First-principles data

Crystal & Symmetry & expt. & Functional & Bulk modulus [GPa] \\
\hline
bcc elemental chromium & - & bulk modulus = 160.1 GPa (293 K) & PET-OMAD-S (machine-learned potential) & 247 \\
ordered Ge$_{0.75}$Si$_{0.25}$ & #187 & - & MACE-MPA-0 (machine-learned potential) & 78 \\
MgSiAs$_2$ (magnesium silicon arsenide) & #33 & - & PET-OMat-S (machine-learned potential) & 57 \\
InBP$_2$ & #160 & - & PET-OMat-S (machine-learned potential) & 81 \\